Computed values

We ran r2SCAN+U on Fe₂LaO₆Sn [P1, triclinic] (calculated at 300 K) and found that its frequency ω at which the normalized cumulative κL reaches 50% is 47 cm-1 and its frequency ω at which the normalized cumulative κL reaches 90% is 150 cm-1.
We ran r2SCAN on AgO₈ScW₂ [C2/c, monoclinic] (calculated at 300 K) and found that its frequency ω at which the normalized cumulative κL reaches 50% is 53 cm-1 and its frequency ω at which the normalized cumulative κL reaches 90% is 267 cm-1.
We ran r2SCAN+rVV10 on LaTe₃Y [Cmcm, orthorhombic] (calculated at 300 K) and found that its frequency ω at which the normalized cumulative κL reaches 50% is 47 cm-1 and its frequency ω at which the normalized cumulative κL reaches 90% is 133 cm-1.
When MgNiO2 [I41/amd] (at 300 K) is calculated with r2SCAN+U, the frequency ω at which the normalized cumulative κL reaches 50% is 77 cm-1 and the frequency ω at which the normalized cumulative κL reaches 90% is 209 cm-1.